First-principles data

- ZrTi3Si8 in Amm2, neutral titanium on the silicon site (Ti_Si) (next to 4 Si, 2 Ti and 2 Zr), 36-atom cell, from the pure elements: PBEsol formation enthalpy 1.39 eV
- GaAl3N4 in P3m1, neutral gallium self-interstitial (Ga_i), under +3% of biaxial strain in the (0001) plane, 32-atom cell, from the pure elements: LDA (remark: doubtful: it includes the strain energy of another functional's geometry) formation enthalpy 7.98 eV
- Au2Na in Fd-3m, neutral sodium on the gold site (Na_Au), 24-atom cell, Na-rich: PBEsol formation enthalpy 0.06 eV
- Hf2Zr2C3N in R-3m, neutral N vacancy, 32-atom cell, from the pure elements: SevenNet-l3i5 (machine-learned potential) formation enthalpy 3.22 eV